Computed values

formula  symmetry  system  functional  remark  result
hydroxylated monoclinic HfO2(-111), with 2.3 terminal OH and 2.3 bridging OH per nm²  -  Hf atom (in C9H21HfO3; bonded to 3 O, and to 2 O of the surface) of the adsorbed product of the step O-H* + Hf(OiPr)4 → O-Hf(OiPr)3* + iPrOH, coverage 0.76 per nm²  r²SCAN ΔSCF on r²SCAN+rVV10 geometries  its lab check passed, but had no case like this; the product may have lower forms; less sure for a transition metal in a compound  Hf 4f7/2 binding energy shift relative to the substrate peak -0.08 eV; initial-state part of BE(Hf 4f7/2) − BE(substrate Hf 4f7/2) -0.35 eV; Hf 4f7/2 final-state shift vs. the substrate line 0.27 eV
gas-phase reaction BiI3 + H2O → BiI2(OH) + HI  -  -  r²SCAN-D4//PBE0-D3(BJ)  not checked against measurements  reaction enthalpy at 298 K 93.3 kJ mol⁻¹
SiGe:Tl (F-43m, [Tl] = 1.5×10²¹ cm⁻³, 6.25% of the Si sublattice)  -  chemically ordered alloy, periodic neutral impurities, r2SCAN lattice of the undoped host, spin-orbit coupling neglected  TASK on r²SCAN geometries  not checked against measurements  distance of EF below the VB edge 0.431 eV; energy difference between the conduction band edge and the Fermi level (Ec − EF) 1.293 eV
stepped (000-1) surface of 4H-SiC (bilayer step height), all other surface sites capped by H  -  reaction CH3* → CH2* + H* (decomposition of an adsorbed fragment; the group's H moves to a surface Si atom that is two bonds from its site) at two neighbouring atoms of a step's edge (Si-CH3 and bare Si), surface supercell of 2.62 nm²  ωB97M-V//r²SCAN+rVV10 with a CCSD(T) cluster correction  not checked against measurements  ΔrE 0.43 eV
h-BN  P63/mmc  vacancy of B, at the measured lattice, charge -3, atom: N with 3 B at 1.42 to 1.66 Å, 1.9 Å from the defect  r2SCAN  -  ground-state q_Bader(N) -2.18 e; change in N Bader charge relative to the perfect crystal 0.04 e
amorphous SiO2 with a surface OH density of 4.1 nm⁻²  -  band of the Hf-N stretch of N bonded to two C and Hf (mixed with the rock of CH3 bonded to C; skeletal bend at N bonded to two C and Hf; the higher in wavenumber of 2 such; one mode per cell) at the reacting site before the step O-H* + O-Hf(NEtMe)3* → (O)2Hf(NEtMe)2* + HNEtMe (earlier: Hf(NEtMe)4 binds at O-H and loses NEtMe as HNEtMe), simulation cell of 1.5 nm²  PBEsol  one small patch, and a learned potential made the glass  ⟨d⟩ of the stretching bonds 2.005 Å
zinc-blende InP  F-43m  Na on In's site, in its lowest form at each charge  r2SCAN  -  lowest principal elastic dipole moment at charge -1 and EF = Ev (positive sign: defect expands the lattice) 0.5 eV; elastic dipole P_mid (intermediate eigenvalue, positive for outward expansion of the crystal), charge -1, EF = VBM 4.1 eV; elastic dipole tensor, max. principal value (q = -1, EF at VBM, > 0 for expansion) 4.1 eV
Si0.5Ge0.5(100)-(2×1), with one H on each dimer atom  -  Si atom (in ClH2Si; bonded to 2 H and Cl, and to Si of the surface) of the adsorbed product of the step Si-H* + SiH2Cl2 → Si-SiH2Cl* + HCl, coverage 0.82 per nm²  PBEsol ΔSCF on r²SCAN+rVV10 geometries  its lab check passed, but had no case like this; one random arrangement of the alloy; the product may have lower forms  Si 2p3/2 binding energy (referenced to the vacuum level of the adsorbate-free surface, calibrated to one measured line) 105.50 eV; Si 2p3/2 binding energy shift relative to the substrate peak 1.41 eV
surface-hydroxylated (0001) α-Al2O3 (areal density of bridging OH = 15.3 nm⁻²)  -  Cl atom (in ClHSi; bonded to Si) of the adsorbed product of the step O-H* + O-SiHCl2* → (O)2SiHCl* + HCl (earlier: SiHCl3 binds at O-H and loses Cl as HCl), coverage 0.73 × 10¹⁴ cm⁻²  r²SCAN ΔSCF on r²SCAN+rVV10 geometries  its lab check passed, but had no case like this; the product may have lower forms  Cl 2p3/2 binding energy (referenced to the vacuum level of the adsorbate-free surface, calibrated to one measured line) 203.53 eV
adsorbate-free Ru(0001)  -  C atom (bonded to 3 H and C; one of 3 alike) of intact adsorbed tBuNH2, coverage 0.99 × 10¹⁴ cm⁻²  RPBE ΔSCF on r²SCAN+rVV10 geometries  not checked against measurements  core-level C 1s binding-energy shift (relative to C bonded to 3 H and C in gaseous tBuNH2, after adding the adsorbate-free surface's work function) -0.80 eV
β-Si3N4  -  Ta_i defect, charge +1, spin 1, about S6 symmetry, nucleus: Ta with 6 N at 2.40 to 2.41 Å, part of the defect and with the most spin  r²SCAN on HSE06 geometries  -  local spin population from Voronoi analysis 1.482 electrons
single bromine atom on an unsupported h-BN monolayer missing one boron atom  -  landing-site geometry  r²SCAN+rVV10  -  vertical distance from the central plane of the sheet 2.06 Å; Bader charge on Br 0.16 e; magnetic moment in the PAW sphere of Br 0.00 μB; nearest-neighbour Br(guest)–N(sheet) separation 1.88 Å; largest sheet-atom displacement 0.80 Å; total spin magnetic moment 0.00 μB
AlN  -  nearest-neighbor Va_Al–Y_Al pair, spin magnetic moments of 2 and 3 μB in charge states +1 and 0, respectively, metastable in charge state 0  HSE06  the same atoms are lower as another defect; a lower electronic state was found; such barriers missed their lab check, and real ones can be far lower  activation barrier for capture of an electron at charge +1, Marcus model 0.24 eV; hole capture barrier from Marcus theory (initial charge state 0) 0.96 eV
coincidence interface of Cu(111) with two sheets of graphene  -  12:13 interface supercell, layers twisted by 16.1°, graphene lattice strained -1.5% and -1.5%  r²SCAN+rVV10  an idealized interface  lowest formation energy of an interfacial Cu vacancy (against bulk Cu) 0.91 eV; lowest formation energy of an interfacial Cu interstitial (against bulk Cu) 0.85 eV
gaseous BiBr  -  name: bismuth monobromide  binary-encounter-Bethe (BEB) theory on Hartree-Fock orbitals with an ωB97M-V threshold  not checked against measurements  ionization rate constant Kiz for Maxwellian electrons at Te = 2 eV 8.8e-16 m³/s; ionization rate constant Kiz for Maxwellian electrons at Te = 3 eV 5.1e-15 m³/s; ionization rate constant Kiz for Maxwellian electrons at Te = 5 eV 2.4e-14 m³/s; ionization rate constant Kiz for Maxwellian electrons at Te = 10 eV 9.4e-14 m³/s
step in which adsorbed TaF5 and adsorbed AlH2 react to give adsorbed TaF4 and adsorbed AlH2F on Al-terminated Al3Ta(110)  -  -  rev-vdW-DF2  -  r(Ta···F) of the scissile bond in the transition structure 2.62 Å; transition-state F–Al distance for the bond being formed 2.70 Å; modulus of the imaginary harmonic frequency of the transition structure on a rigid slab 141 1/cm; q_Bader(ads) at the TS -2.56 e; ΔZPE‡ (forward) -0.01 eV
single copper adatom on the (111) surface of iridium with quarter-monolayer oxygen coverage  -  -  transition-state theory on r²SCAN+rVV10  not checked against measurements; the added element's arrangement is assumed  Γ_hop per path in the easiest direction at 25 °C 1.8e+07 s⁻¹; Γ_hop per path in the easiest direction at 100 °C 1.9e+08 s⁻¹; Γ_hop per path in the easiest direction at 250 °C 2.9e+09 s⁻¹; Γ_hop per path in the easiest direction at 400 °C 1.3e+10 s⁻¹
(111) surface of germanium with every outermost atom terminated by a single hydrogen atom  -  etch step (*Ge)SiH2F + H(g) → *Ge• + SiH3F(g) (H• breaking the last Si-Ge back bond, from the Si side), in-plane cell area of 1.25 nm²  rev-vdW-DF2//r²SCAN+rVV10  r2SCAN+rVV10 missed its lab check on barriers; no saddle was found; semilocal DFT tends to lower or remove radicals' barriers; the barrier from the intact adsorbed state is unknown  overall activation energy (maximum energy rise from any state to any later state, desorption included) 0.20 eV
In2O3 in the amorphous state  -  O atom (bonded to 3 In; 3.59 Å from the defect) at an O vacancy holding two H (charge +2; as one H on metal and a hydroxyl; the missing O was bonded to 4 In; nearest metals In at 2.0 Å, In at 2.1 Å, In at 2.7 Å, In at 2.8 Å and In at 3.8 Å)  HSE06 on r²SCAN geometries  such values missed their lab check; a learned potential made the glass  ¹⁷O C_Q 5.82 MHz
orthorhombic LaSn2  Cmmm, #65  relaxed using the r2SCAN functional, a the shortest axis and b the longest  PBEsol  -  ballistic-limit conductance per cross-sectional area, current crossing the (111) plane 0.431 ×10¹⁵ S/m²
cubic AlSb  F-43m, #216  60° perfect dislocation, Burgers vector 1/2⟨110⟩, line along ⟨110⟩, glide plane (111), core structure: glide set, with a 5/7 ring and a single period, dipole array with cores 21 Å apart  HSE06 on r²SCAN geometries  this method missed its lab check  topmost filled level over both cores, measured from the top of the bulk valence band, at a bulk gap of 1.79 eV 0.24 eV; LUMO energy above the bulk valence-band edge, both cores considered, with a bulk bandgap of 1.79 eV 1.22 eV
*AlHCl → *AlCl + *H over Mo(110)  -  -  rev-vdW-DF2  this method missed its lab check  ETS − EIS, with the adsorbed reactant as initial state 0.18 eV
the gas-phase ligand exchange WCl6 + Al(CH3)3 → W(CH3)Cl5 + Al(CH3)2Cl  -  -  r²SCAN-D4//ωB97X-D3(BJ)  not checked against measurements  ΔH‡(298 K) relative to separated reactants on the singlet surface 64.4 kJ mol⁻¹
AlN (wurtzite), Mg content 25% and Ta content 12.5% of cation sites  -  (0001) thin film under +3% biaxial strain, one quasirandom Al30Mg12Ta6N48 supercell  r²SCAN+rVV10  not checked against measurements  a-axis lattice constant 3.314 Å; c-axis length 4.868 Å